First-principles data

bare GaN (10-10) substrate, S atom (in F3S; bonded to 3 F, and to N of the surface) of reacted SF6 (split into F3S (on N), F (on N) and 2 × F (on Ga)), at a coverage of 1.01/nm² | r2SCAN ΔSCF on r2SCAN+rVV10 geometries (remark: not checked against measurements; other products may be lower) | initial-state contribution to the sulfur 2p3/2 chemical shift from sulfur with 6 bonded fluorine neighbours in SF6 vapour: -4.20 eV
hydroxylated monoclinic HfO2(-111) surface (2.3 terminal OH/nm², 2.3 bridging OH/nm²), S atom (bonded to 3 F, and to O of the surface) of intact adsorbed SF4, at a coverage of 0.76/nm² | r2SCAN ΔSCF on r2SCAN+rVV10 geometries (remark: not checked against measurements; partly dissociated, with a bond stretched by over 18%; at best metastable, as a reacted form is lower) | initial-state contribution to the sulfur 2p3/2 chemical shift from sulfur with 4 bonded fluorine neighbours in SF4 vapour: -0.10 eV